DFT results

[PET-OMat-S+D3(BJ) (machine-learned potential)] RuLa2LiO6 (space group P21/c), +2% strain applied along the [100] axis: energy relative to the unstrained cell = 1.948 meV/atom, uniaxial stress, positive in tension = 2.508 GPa
[DFT-HSE06] Be2Cd3Se4Te (space group R3m): formation energy = -0.61 eV/atom